Simulation summary

At the r2SCAN meta-GGA level, PdNiCuSi [I-4m2] shows a density of electronic states g(E) within roughly 0.2 eV on either side of the Fermi level of 0.419 states/eV per atom, a mean Fermi velocity ⟨vF⟩ of 6.289 10⁵ m/s, a ħω_p (directional average) of 6.916 eV, an in-plane Drude plasma frequency of 5.958 eV, a Drude ħω_p (c-axis component) of 8.515 eV and a product of resistivity and electron mean free path, averaged over directions of 8.595 10⁻¹⁶ Ω m². At the DFT-LDA level, Al3Cu2IrY3 [P-62m] (remark: doubtful: it includes the strain energy of another functional's geometry) shows a formation enthalpy of -0.60 eV per atom. At the SevenNet-0 (machine-learned potential) level, Cl4H2LiRb [I422] shows a lowest zone-center optical phonon frequency (negative if imaginary) of -671.1 cm⁻¹. According to HSE06 hybrid DFT, MnS2Sc2Se2 [P1] has a computed electronic band gap of 2.77 eV. According to HSE06 hybrid DFT, L12 Au3Cu (+1.2% shear strain between [110] and [001]) (remark: doubtful: the k-mesh, or the interpolation on it, may be too coarse) has a density of electronic states g(E) within roughly 0.2 eV on either side of the Fermi level of 0.280 states/eV per atom and a mean Fermi velocity ⟨vF⟩ of 9.782 10⁵ m/s. At the AM05 level, In3MgSr2 [Cm] shows a computed electronic band gap of 0.00 eV. According to AM05, Mg2S3SeSn2 [Pmm2] has a volume per atom of 28.7 Å3/atom. According to sX-LDA, La3GaO [Pm-3m] has a density of electronic states g(E) within roughly 0.2 eV on either side of the Fermi level of 0.375 states/eV per atom. At the GGA-PBEsol level, CuPt2Rh [Pmmm] (on the lattice of CoPt2Cu) shows a density of electronic states g(E) within roughly 0.2 eV on either side of the Fermi level of 1.271 states/eV per atom and a mean Fermi velocity ⟨vF⟩ of 2.773 10⁵ m/s. At the MS-PBEl level, As2NbZr [P-6m2] shows a density of electronic states g(E) within roughly 0.2 eV on either side of the Fermi level of 0.515 states/eV per atom. According to MACE-MPA-0 (machine-learned potential), PbSe3Sr2 [P-3m1] has a volume per atom of 31.1 Å3/atom. At the vdW-DF2 level, CsH2N [Cm] (-1% biaxial strain in the (100) plane) shows a lowest zone-center optical phonon frequency (negative if imaginary) of 51.72 cm⁻¹.